DFT results

crystal	space group	case	theory	remark	result
amorphous SiO₂ network	-	reaction Si-O + HBr → Si-Br + H-O of one molecule with one Si-O bond, at the TS for cleavage of one typical Si–O bond (length 1.62 Å, Si–O–Si angle 128°, Si center bound to 4 O, departing O to 2 Si)	r²SCAN+rVV10	a learned potential made the glass	Bader charge on the attacked Si atom 3.17 e; Bader charge q(O) of the leaving atom -1.54 e; Bader charge of the molecule-derived Br -0.61 e; Bader charge of the transferred hydrogen 0.62 e
silicon	#227	Bi substituting for Si at the 30° Shockley partial, Burgers vector 1/6⟨112⟩, line along ⟨110⟩, glide plane (111), core structure: glide set, with its core atoms paired along the line, one defect per 15.4 Å of line	r2SCAN	this method missed its lab check	defect–dislocation binding energy at E_F = E_V + 0.14 eV, positive for attraction 0.33 eV; defect–dislocation binding energy at E_F = E_V + 0.73 eV, positive for attraction 0.46 eV
gaseous CoH2⁻	-	triplet, anion of: cobalt dihydride	ωB97X-D3(BJ)	-	center-to-ligand Co-H separation 1.639 Å; θ_H-Co-H 180 deg
B4 zinc oxide	-	pair made of a Zn vacancy and a Cu-on-Zn substitution (V_{Zn}–Cu_{Zn}), charge 0, spin 3/2, about C1 symmetry, nucleus: O with 1 Cu at 1.94 Å and 3 Zn at 1.94 to 2.01 Å, 1.94 Å from the atom with the most spin	DD-PBE0 on HSE06 geometries	sensitive to the k-mesh	¹⁷O A_iso -3.34 MHz; ¹⁷O axial hyperfine parameter b with A∥ = a + 2b 2.22 MHz; spin density integrated over the atom's Voronoi cell 0.071 electrons
the gas-phase ion-pair formation e⁻ + NbF5(OH2) → NbF4(OH2)⁺ + F⁻ + e⁻	-	-	r²SCAN-D4//ωB97X-D3(BJ)	not checked against measurements	thermochemical threshold E_th(0 K) 9.41 eV
(100) surface of HfF₄	-	ligand transfer F* + Ga(NMe2)3 → NMe2* + GaF(NMe2)2, which hands NMe2 to a top Hf atom (originally bonded to 6 F), 1.52 nm² slab cell	ωB97M-V//r²SCAN+rVV10	not checked against measurements	binding energy of the reactant on the surface before reaction (negative if bound) -2.78 eV; overall reaction energy, separated reactants to separated products -0.01 eV; energy of reaction from the isolated reactants to the adsorbed products, without desorption -2.22 eV; desorption energy of the product molecule 2.21 eV
the gas-phase dissociative ionization e⁻ + Te(tBu)F → TeF + tBu⁺ + 2 e⁻	-	-	r²SCAN-D4//ωB97X-D3(BJ)	not checked against measurements	thermochemical threshold E_th(0 K) 8.67 eV
trisilylamine adsorbed on amorphous Al2O3 with 7.2 OH per nm²	-	coverage 0.90 per nm², intact	ωB97M-V//r²SCAN+rVV10	not checked against measurements; one small patch, and a learned potential made the glass; the surface is metastable, as it has a lower form	E_ads (negative for stable adsorption) -0.92 eV
monoclinic hafnium oxide	-	Co-on-Hf substitution (Co_{Hf}), net spin moment: 3 μB for charge +2, 2 μB for charge +1, metastable defect configuration for charge +1	r2SCAN	the same atoms are lower as another defect; the spin is unsure; one charge would lose its carrier to a band; the host also self-traps holes; such barriers missed their lab check, and real ones can be far lower	classical hole capture barrier at charge +1 from the configuration coordinate diagram 0.14 eV
(001)-oriented ferroelectric BaTiO₃ film (P4mm) sandwiched between short-circuited ruthenium-terminated RuAl(001) electrodes	-	16 cation planes thick, ending in TiO2 below and BaO above, CsCl-type RuAl strained to fit the film, abrupt single-domain model, polarized away from the top interface	TASK on r²SCAN+rVV10 geometries	not checked against measurements; the electrode is strained by up to 5.9%; carriers spilled into the film in r2SCAN+rVV10, so barriers and fields reflect a pinned band edge, not the interface	out-of-plane internal field E_int in the film (positive if parallel to the polarization) 0.3 MV/cm
InGaZnO₄ in a low-density amorphous state at 5.53 g/cm³	-	O atom (bonded to 1 In, 1 Ga and 1 Zn at 1.81 to 2.16 Å), quenched sample no. 7, free of defects	r²SCAN with semicore states	such values missed their lab check; a learned potential made the glass	C_Q(¹⁷O) 5.45 MHz
bare β-Ga2O3(010)	-	surface Ga atom (bonded to 3 O, and to O of the adsorbate; 0.1 Å below the adsorbate-free surface's top heavy atom; Ga-O 1.76 to 1.87 Å, Ga-adsorbate O 1.92 Å) beside reacted acetic acid (split into C2H3O2 (on Ga) and H (on O)), coverage 0.73 per nm²	HSE06 ΔSCF on r²SCAN+rVV10 geometries	its lab check passed, but had no case like this; the surface is metastable, as it has a lower form; its calibration, in a metal, may not carry over; other products may be lower	Ga 2p3/2 core ionization energy (relative to the vacuum level of the surface with no adsorbate, calibrated using one experimental peak) 1123.09 eV